According to r2SCAN+rVV10, rhombohedral Bi2Te3 [No. 166] has an elongation of the equilibrium shape of 1, a flatness of the equilibrium shape of 2.682, a share of the equilibrium shape on its main form of face of 51 %, a mean surface energy of the equilibrium shape of 0.29 J/m², a formation energy of a 5 nm particle of -0.176 eV per atom and a sphericity of the equilibrium shape of 0.80.